Simulation summary

anatase TiO2 with 2 Nd for Ti and 1 O vacancy in 16 formula units, lowest arrangement found, stress-free, space group P1, the ideal anatase cell's axes a ≤ b, single domain at 0 K and fixed strain by GGA-PBEsol (remark: the same calculation in r2SCAN+rVV10 missed its lab check; seems to include a switch that may be irreversible; the cell is polar, so this may be a frozen ferroelectric's response) → effective dielectric constant along the b axis over a ±1 MV/cm field range 81.2, change in b-axis polarization from 0 to 1 MV/cm, for the stiffer sign of the field 4.21 μC cm⁻², charged energy density for a b-axis field of 1 MV/cm with the dielectrically stiffer polarity 2.06 J/cm³, field-induced polarization at 1 MV/cm along b in the softer sense 9.98 μC cm⁻², stored energy density ∫E dP from 0 to 1 MV/cm along b, on the softer side of the P–E curve 2.26 J/cm³
amorphous SiO₂ film surface with an areal OH density of 4.1/nm², reaction O-H* + RuCp2 → O-Ru(C5H5)* + CpH (RuCp2 = bis(cyclopentadienyl)ruthenium), 1.45 nm² surface unit cell, gas-phase pressure of 10 Pa by transition-state theory on HSE06-D3(BJ)//r²SCAN+rVV10 (remark: r2SCAN+rVV10 missed its lab check on sticking probabilities; one patch of a glass that a learned potential made; the adsorbed and transition states count from slightly different forms of the surface; the reference surface relaxed to a lower form; the slab has a lower form) → activation energy for reaction out of the adsorbed state from the Arrhenius equation at 250 °C 1.77 eV, base-10 logarithm of the unimolecular rate constant from the adsorbed state in s⁻¹ at 250 °C -5.2
initially clean wurtzite ZnO (101̄0) with 6.0 O per nm² replaced by Cl at 2 Cl per O, 1.34 nm² surface cell by r²SCAN+rVV10 (remark: from a provisional projection) → bond-averaged Cl-Zn ICOHP for added Cl atoms with Zn coordination number 2 -1.78 eV, mean ICOBI per Cl–Zn bond, added Cl with 2 Zn neighbors 0.26
gaseous Zr(NH2)2(NMe2), name: diamido(dimethylamido)zirconium by binary-encounter-Bethe (BEB) theory on Hartree-Fock orbitals with an ωB97M-V threshold (remark: not checked against measurements; Hartree-Fock's electronic state may differ from DFT's) → total cross section for ionization by electron impact at 8 eV 0.736 Å², total cross section for ionization by electron impact at 10 eV 1.34 Å², total cross section for ionization by electron impact at 12 eV 2.36 Å², total cross section for ionization by electron impact at 15 eV 4.18 Å², total cross section for ionization by electron impact at 20 eV 7.85 Å², total cross section for ionization by electron impact at 30 eV 13.0 Å²
tetragonal HfSiO₄ (I4₁/amd, tetragonal), vacancy on the hafnium sublattice (V_Hf), lowest-energy configuration for each charge state by DD-r²SCAN (remark: a doubtful state; not checked against measurements) → V_rel (q = -4, EF = VBM) 12.9 Å3, ΔV_rel (q = -4, EF = EC) -2.7 Å3, sensitivity of the defect formation energy to biaxial tensile strain in the (001) plane, charge state -4, electron chemical potential at the VBM -185 meV/%, rate of change of formation energy with axial tensile strain, stress applied along [100] only, charge -4, electron chemical potential at the valence band maximum -88 meV/%
rutile TiO2 with 1 Mg for Ti and 1 O vacancy in 8 formula units, lowest arrangement found, (110) film clamped to the lattice of MoO2, space group P1 by r²SCAN+rVV10 (remark: not checked against measurements; for one orientation of the dopants) → fractional contribution of oxygen to the valence band edge 0.94, fractional contribution of titanium to the valence band edge 0.06, normalised weight w_Ti at the conduction band edge 0.91, normalised weight w_O at the conduction band edge 0.09
monoclinic (P21/c) Hf0.5Zr0.5O2 with Y on 6.25% of the cation sites and Ta on 6.25% of the cation sites, clamped to the polar phase's (001) plane at 0% biaxial strain, in its own lowest orientation, one quasi-random Hf14Zr14Y2Ta2O64 cell by r²SCAN+rVV10 → mean Bader net atomic charge on yttrium 2.23 e, mean Bader net atomic charge on hafnium 2.72 e, mean Bader net atomic charge on zirconium 2.68 e, mean Bader net atomic charge on tantalum 3.04 e, mean Bader net atomic charge on oxygen -1.35 e
formation of atomic silicon and hexafluoroacetylacetonate from SiOC(CF₃)(CHC(CF₃)(O)) on Cu(111) (all species adsorbed), hfac: hexafluoroacetylacetonate by harmonic transition-state theory on r²SCAN+rVV10//rev-vdW-DF2 (remark: the same calculation in rev-vdW-DF2 missed its lab check on barriers; only an estimate, as no saddle converged) → log10(kf/s⁻¹) at 200 °C 6.2, log10(kf/s⁻¹) at 300 °C 7.5, log10(kf/s⁻¹) at 400 °C 8.4, log10(k_rev/s⁻¹) at 300 °C, per site at unit coverages 10.7
CH₃CO on Si-terminated CoSi₂(111) by RPBE//rev-vdW-DF2 (remark: the same calculation in rev-vdW-DF2 missed its lab check) → E_f [CH₄(g)/H₂O(g)/H₂(g) reference] 2.51 eV
m-HfO₂, copper incorporated on the hafnium sublattice (Cu_Hf), charge -2, spin 1/2, about C1 symmetry, nucleus: Cu with 4 O at 1.91 to 2.11 Å, part of the defect and with the most spin by r²SCAN on HSE06 geometries (remark: not checked against measurements) → CQ(⁶³Cu) 57.9 MHz
substitutional Zn on one Si site 4.4 Å below the Si-terminated (112) surface of tetragonal MoSi₂ by rev-vdW-DF2 → signed vertical distance of Zn above the clean slab's top atoms -4.33 Å, distance of Zn from the ideal lattice position 0.04 Å, minimum Zn–Si interatomic distance 2.59 Å, minimum Zn–Mo interatomic distance 2.67 Å, q_Bader(Zn) 0.07 e, greatest distance moved by a host atom 0.12 Å
neutral Mg atom interacting with a neutral Pt atom in vacuum, lowest electronic state found, unrestricted calculation by scalar-relativistic r²SCAN (remark: spin-contaminated, so the true ground state's may differ) → net number of unpaired electrons at 1.2 Å 0.00, net number of unpaired electrons at 1.3 Å 0.00, net number of unpaired electrons at 1.4 Å 0.00, net number of unpaired electrons at 2.2 Å 0.00
amorphous InGaZnO₄ generated with a cooling rate of 3 K/ps, O atom (bonded to 2 In, 1 Ga and 1 Zn; 3.03 Å from the defect) at an O vacancy holding two H (charge +2; as one H on metal and a hydroxyl; the missing O was bonded to 2 In and 1 Ga; nearest metals Ga at 1.9 Å, In at 2.0 Å, In at 2.3 Å, Ga at 3.3 Å and Zn at 3.6 Å) by r²SCAN (remark: such values missed their lab check; a learned potential made the glass; the sign means little, as η is near 1) → ¹⁷O QCC (C_Q) -2.52 MHz, electric field gradient asymmetry parameter 0.96
a stack of amorphous HfO2 on amorphous In2O3, interface 2 by r²SCAN (remark: one small model of the interface; the same calculation in HSE06 missed its lab check) → hole barrier from the VBM of amorphous In₂O₃ to the VBM of amorphous HfO₂ (valence band offset) -0.04 eV, electron barrier height from the amorphous In₂O₃ CBM to the amorphous HfO₂ CBM 3.36 eV
gaseous WO(NH2)⁻, triplet, anion of: amidooxotungsten by ωB97X-D3(BJ) (remark: a ground state's spin is unsure) → W–O distance 1.727 Å, W–N distance 2.007 Å, N-W-O bond angle 143 °
Σ3 (111)[1-10] symmetric tilt grain boundary in CsCl-type IrAl, loading along the GB normal at 0 K, no Poisson relaxation, 32-site bicrystal cell, narrowest dimension 4.2 Å, GB separation 14 Å, cutoff 450 eV, strain from clean bicrystal length L0, σ > 0 in tension by GGA-PBEsol → normal stress σn (ε = 0%) 0.4 GPa, normal stress σn (ε = 3%) 10.1 GPa, normal stress σn (ε = 6%) 17.3 GPa, normal stress σn (ε = 9%) 22.6 GPa, normal stress σn (ε = 12%) 26.4 GPa, normal stress σn (ε = 15%) 29.0 GPa